Calculated properties

## F hopping along Si³⁺-O-Si⁴⁺ at a Si(111)/SiO2 interface, model A (across 22: Si-O-Si 141°) at -2.4% strain with charge -1
HSE06 (VASP, on relaxed structures, repeats: 2x1x1) results
formation energy referenced to the atom in crystalline Si and the host in the same charge state: -2.27 eV